{"formula": "MnRuCoSn", "sg": "F-43m", "case": "(110) surface, 8.6 Å film", "xc": "N12", "work function [eV]": 4.16}
{"formula": "NiCuIn4", "case": "(101)-oriented film, roughly 7 Å in thickness, a {111} face of the cubic parent, outermost indium substituted with aluminum", "xc": "optPBE-vdW", "work function [eV]": 4.13}